Task: estimate the HSE06 result for a pair made of a Sn substitutional on Hf and a Ta substitutional on Hf in monoclinic HfO2 (P21/c).
Answer: M_tot (q = +1) 0 μB and M_tot (q = -1) 0 μB